First-principles data

Pd<sub>5</sub>Sn (C2/m, #12), (100) slab, 4.1-Å-thick slab by DFT (PBEsol) → density of states within about 0.2 eV of the Fermi energy 1.274 states/eV per atom
LaPdSi (P6<sub>3</sub>/mmc, #194) by HSE06 hybrid DFT → density of states within about 0.2 eV of the Fermi energy 0.554 states/eV per atom
ZrSbSe (Immm), (100) surface, 5.6 Å film by r2SCAN meta-GGA (remark: doubtful) → density of states within about 0.2 eV of the Fermi energy 0.512 states/eV per atom
CaCu<sub>4</sub>Zn<sub>2</sub> (I4/mmm, #139) by DFT (PBEsol) → density of states within about 0.2 eV of the Fermi energy 0.351 states/eV per atom, G<sub>Hill</sub> 36.45 GPa, E<sub>VRH</sub> 97.40 GPa, elastic stiffness coefficient c<sub>11</sub> 146.3 GPa, elastic stiffness coefficient c<sub>12</sub> 89.76 GPa, elastic stiffness coefficient c<sub>13</sub> 58.23 GPa